Simulation summary

Within r²SCAN, W segregant at the Ta-terminated Cu(111)/WC-type TaN(0001) coincidence interface (one solute atom per 0.66 nm², matched at 4:3 surface cells, rotated by 30°, TaN strained by -0.6% and -0.6%) (remark: this method missed its lab check; an idealized interface, with no sites tried inside the TaN; the host has moments that may be an artifact; the conductor would break within itself first) is found to have a Rice-Wang change in cleavage work per impurity atom (negative when embrittling), impurity left on the TaN side of the cleaved interface of 0.76 eV and a change in ideal work of separation per unit area on solute segregation, solute remaining on the TaN surface of 0.18 J/m^2.

tetragonal MoSi$_{2}$(110)/bcc Ta(110) coincidence interface with Cu substituting for Mo (one solute atom per 1.06 nm², matched at 3:7 surface cells, rotated by 24.7°, Ta strained by 1.4% and -3.1%) was studied in r²SCAN (remark: this method missed its lab check; an idealized interface, with no sites tried inside the Ta; the conductor would break within itself first), where its ΔW$_{sep}$ per solute atom (Rice-Wang), solute on the Ta fracture surface, negative for embrittlement equals -0.16 eV and its W$_{sep}$(segregated) − W$_{sep}$(clean), solute on the Ta free surface equals -0.02 J/m^2.